Calculated properties

compound, symmetry, case, method, remark, result
WAl5, P6322, "aluminum monovacancy, aluminum site at Wyckoff position 2b", r2SCAN + dilute-defect thermodynamics, not checked against measurements, effective defect formation energy in the stoichiometric compound at low temperature 1.77 eV
subsurface N migration toward the (110) surface of W, -, "1.8 N atoms/nm², from the lowest-energy site at a depth of 2.15–4.3 Å to the lowest-energy site within 2.15 Å below the surface", r2SCAN+rVV10 + harmonic transition-state theory on rescaled rev-vdW-DF2 geometries and vibrations, -, common logarithm of the first-order rate constant (s⁻¹) at 200 °C 0.1; common logarithm of the first-order rate constant (s⁻¹) at 300 °C 2.3; common logarithm of the first-order rate constant (s⁻¹) at 400 °C 3.9
"erbium-doped HfO2, monoclinic P21/c polymorph, 12.5% cation-site substitution, 3.12% of O sites vacant as compensation", -, "0 GPa, Hf28Er4O62 quasirandom supercell, single configuration", PBEsol, not checked against measurements; 4f levels left out, calculated E_g (counting any defect levels) 3.7 eV
amorphous InGaZnO4 (cooled at 270 K/ps), -, "O vacancy holding one H (charge 0; as H on metal; the missing O was bonded to 2 In and 2 Zn; nearest metals Zn at 1.9 Å, In at 2.0 Å, In at 2.5 Å, Zn at 2.8 Å and In at 3.5 Å)", LAK on r2SCAN geometries, not checked against measurements; a learned potential made the glass; this form is never the stable one in HSE06, "rms EPR linewidth ΔB_rms (whole pattern, In, Ga and H hyperfine structure) 477.9 mT; standard deviation σ of the entire In, Ga and H hyperfine pattern in ESR after removing the nucleus with the largest contribution 19.1 mT; unpaired-spin participation ratio relative to the cell size (about 170 atoms) 0.037"
second transition state in the aqueous oxidation of the Ga-As bond of GaCl2(H2O)-AsH2 (a cluster model of GaAs) by H2O2, -, "3 further explicit waters, etchant at 1 mol/L, multistep oxidation; at this point: Ga-As breaks", ωB97M-V/SMD//B3LYP-D4, -, WBI(Ga–As_leaving) 0.23; IAO atomic charge at the Ga centre 0.98 e; partial charge on the leaving arsenic from intrinsic atomic orbital analysis 0.66 e
gaseous TeH(vinyl), -, name: hydrido(vinyl)tellurium, B2GP-PLYP-D3(BJ)//ωB97X-D3(BJ), not checked against measurements; the ion is at best metastable, adiabatic electron affinity EA_ad -0.31 eV; vertical detachment energy of the anion 1.13 eV
the aqueous equilibrium [VOF3(HF)(H2O)] + HF ⇌ [VF5(H2O)] + H2O, -, -, DLPNO-CCSD(T)/CBS//B3LYP-D4 plus ωB97M-V/SMD solvation with no outer waters, "not checked against measurements, and ωB97M-V/SMD's mean absolute error on binding constants is 8.1 log units; a large T1 diagnostic", log_10 K (25 °C) -26.6
near-surface outward diffusion of atomic C in the Si-terminated NbSi2(10-12) slab, -, "1.0 carbon atoms per square nanometer, reaching the best surface site from the best buried site no deeper than 2.15 Å", BEEF-vdW on rescaled rev-vdW-DF2 geometries, not checked against measurements; a host atom moved far off its site, overall activation barrier E_a (not ZPE-corrected) 0.61 eV
α-cristobalite SiO2(101) surface with 4.9 single silanol groups per nm², -, "band of the O-H stretch of hydrogen-bonded OH bonded to Si (the lower in wavenumber of 2 such; one mode per cell) at the reacting site after the step O-H* + Hf(OMe)4 → O-Hf(OMe)3* + MeOH, simulation cell of 1.6 nm²", PBEsol, the product may have lower forms, mean internuclear distance r of the bonds taking part in the stretch 1.008 Å
adsorbate-free Rh(111), -, "Cl atom (bonded to 3 Rh of the surface; one of 3 alike) of reacted PCl3 (split into P (on Rh) and 3 × Cl (on Rh)), adsorption density 1.01 nm⁻²", r2SCAN ΔSCF on r2SCAN+rVV10 geometries, "its lab check passed, but had no case like this; other products may be lower", chlorine 2p3/2 electron binding energy below the Fermi level after calibration against a single experimental peak 198.49 eV
gallium phosphide, -, "interstitial hydrogen, 1×10²⁰ cm⁻³ of defects in the -1 charge state, neglecting phonon-carrier scattering", r2SCAN + T-matrix and Boltzmann transport, this method missed its lab check on dopants that give free carriers; the defect's scattering is probably a little low; may not be converged in the phonon mesh, drop in κ_lat at T = 300 K 63 %; Δ(1/κ) at 300 K 17 m K/kW
otherwise H-covered Si(001) with a (2×1) reconstruction, -, "reaction SiH3CH3(g) → SiH3* + CH3* (dissociative adsorption) at the two atoms of one dimer (bare Si and bare Si), surface supercell of 2.36 nm²", HSE06-D3(BJ)//r2SCAN+rVV10, r2SCAN+rVV10 missed its lab check on barriers, transition-state energy relative to the adsorbed state 1.32 eV; transition-state energy relative to the separated reactants 0.71 eV; activation energy of the reverse reaction 3.20 eV; effective energy barrier (largest climb from any state to any later state on the path) 1.32 eV